Simulation summary

DFT (r2SCAN) run on zincblende SnC finished: calculated band gap = 0.98 eV